Simulation summary

formula	symmetry	system	functional	remark	result
a-InGaZnO (In:Ga:Zn = 3:1:1)	-	In atom (neighbours O at 2.02, 2.05, 2.07 and 2.16 Å; nearest metal Zn at 2.84 Å; 2.59 Å from the defect) at an O vacancy (charge +2; the missing O was bonded to 3 In and 1 Zn; nearest metals In at 2.5 Å, In at 2.6 Å, Zn at 2.7 Å, In at 2.9 Å and In at 3.4 Å)	HSE06 ΔSCF on r2SCAN geometries	not checked against measurements; a learned potential made the glass; without the cell's charged background, about 0.2 eV higher per unit of positive charge	In 3d core-level shift (CLS) from the mean In binding energy in the pristine film 0.57 eV
diffusion of the interstitial N along the coincidence interface of tetragonal WSi2(110) with Ta-terminated WC-type TaN(0001)	-	4:9 lattice match, 0.2° rotation, strains of 3.1% and 2.3% in TaN	DFT-PBEsol	the same calculation in r2SCAN missed its lab check; an idealized interface	defect segregation energy with respect to bulk WSi2 (negative = bound) -4.14 eV
reaction Ir(EtCp)(cod)(g) + AlH3(N(CH3)3)(g) → IrAl(s) + cyclo[C(CHCH3)CHCHCHCH](g) + N(CH3)3(g) + 4 C2H4(g)	-	cod: 1,5-cyclooctadiene	optB88-vdW//rev-vdW-DF2	this method missed its lab check, putting depositions too far uphill	ΔE_rxn (electronic) 0.43 eV; ΔG at 200 °C with each gas at 1 bar -3.09 eV; ΔG at 300 °C with each gas at 1 bar -3.80 eV; ΔG at 400 °C with each gas at 1 bar -4.50 eV
Si-Si bond cleavage in SiH(SiH3)2-SiH3 (a cluster model of silicon) by F⁻ in aqueous solution	-	cluster-continuum, 1 added explicit waters, etchant at 1 M, addition–elimination via an adduct	r2SCAN-D4/SMD//B3LYP-D4	this method missed its lab check; with so few waters the separated reactants lie too high, so the etchant seems too reactive	ΔG of the reactant complex vs. separated reactants (25 °C) 17.7 kJ/mol; ΔG of the first intermediate (adduct) vs. separated reactants at 25 °C 13.3 kJ/mol; Gibbs free energy of TS2 (Si–Si bond cleavage) relative to the separated reactants at 25 °C 79.1 kJ/mol; ΔG(separated reactants → Int2) at 25 °C, with the bond cleaved and a new substituent on the central atom 66.0 kJ/mol; third transition-state free energy at 25 °C for silicon–oxygen bond formation with hydrogen transfer, referenced to infinitely separated reactants 68.3 kJ/mol; product-complex free energy at 25 °C, referenced to the free reactants -34.7 kJ/mol
the second transition state in the aqueous cleavage of the Si-Ge bond of Si(OH)3-GeH3 (a cluster model of SiGe) by water (helped by H3PO4)	-	3 further explicit waters, etchant at 1 mol/L, associative path; at this point: Si-Ge breaks and H transfer	B3LYP-D4/C-PCM	-	Si–Ge_LG distance (LG: leaving group) 2.993 Å; magnitude of the imaginary wavenumber 137 cm^-1
a single Ag adatom at an A step (with a square microfacet) of Pt(111)	-	-	RPBE	the same calculation in r2SCAN+rVV10 missed its lab check on barriers	migration barrier on the upper terrace, by hopping 0.095 eV; hop barrier for an adatom attached at the step's foot, moving along the step 0.301 eV; step-descent barrier by hopping, from the upper step edge 0.145 eV; E_ES (hopping), descent saddle relative to terrace saddle -0.011 eV
Si_2O≡Si dangling bond near the Si(001)/SiO2 interface	-	1.2 Å into the Si from interface 1, total charge +1, reaction: Si-H + H on an anion → bare Si + H2	DFT-r2SCAN	one path at one site in one model; the reactants have a lower arrangement; the same calculation in HSE06 missed its lab check	IS energy vs. isolated DB⁰ + H2(g) + h⁺ at the Si VBM -0.27 eV
Si2CN4	Aea2	W incorporated on the C sublattice (W_C), μ_W = -1.76 eV and μ_C = 0 eV, referenced to the elements	r2SCAN with HSE06 band edges	the host itself is unstable; the chemical potentials are unsure; not converged with the cell's size; not checked against measurements	energy of formation for net charge +2 with the electron chemical potential at the VBM 0.67 eV; energy of formation for net charge +1 with the electron chemical potential at the VBM 2.55 eV; energy of formation for net charge 0 with the electron chemical potential at the VBM 4.92 eV; energy of formation for net charge -1 with the electron chemical potential at the VBM 7.93 eV; energy of formation for net charge -2 with the electron chemical potential at the VBM 11.79 eV; energy of defect formation with the Fermi level at the gap centre 4.92 eV
amorphous Ga-Zn-O with Ga:Zn = 1:1	-	Ga atom (bonded to 4 O; 3.48 Å from the defect) at an O vacancy (charge 0; the missing O was bonded to 2 Ga and 1 Zn; nearest metals Ga at 1.2 Å, Ga at 1.7 Å, Zn at 2.7 Å, Ga at 3.1 Å and Zn at 3.3 Å)	DFT-r2SCAN	such values missed their lab check; a learned potential made the glass	⁷¹Ga quadrupole coupling constant (C_Q) 14.4 MHz; electric-field-gradient (EFG) asymmetry η 0.43
(0001) face of beta-Si3N4 bearing 6.0 fluorine atoms and 6.0 NH groups per square nanometer	-	etch step (*N)2SiF2 + H2O(g) → (*N)SiF2(OH) + *NH (H2O breaking the Si-N back bond; once the site has reacted with 1 HF; the site also has a dative bond to *NH2), lateral cell size: 1.50 nm²	HSE06-D3(BJ)//r2SCAN+rVV10	one edge is a state of the slab's back; other bonds change too	calculated thin-slab energy gap with the products still on the surface, taking surface states into account 5.03 eV
Al7BN8	Cm	Sr incorporated on the B sublattice (Sr_B), chemically ordered alloy	DD-RSH-CAM	-	nearest-neighbour Sr–N distance, charge state +2 2.31 Å; magnitude of the Sr displacement from its lattice site for defect charge +2 0.13 Å; nearest-neighbour Sr–N distance, charge state +1 2.33 Å; magnitude of the Sr displacement from its lattice site for defect charge +1 0.16 Å; nearest-neighbour Sr–N distance, charge state 0 2.35 Å; magnitude of the Sr displacement from its lattice site for defect charge 0 0.10 Å
shorted metal-ferroelectric-metal structure of Pca2_1 HfO2(001) with Ti-terminated TiN(111) as top and bottom electrodes	-	8 cation planes thick, rock-salt TiN strained to fit the film, abrupt single-domain model, polarization counted from cubic fluorite, with 1/2 O removed and 1/2 F added for each outermost cation at its top interface, polarized away from the top interface	r2SCAN+rVV10	not checked against measurements	mid-film out-of-plane polarization as a fraction of the bulk value 98 %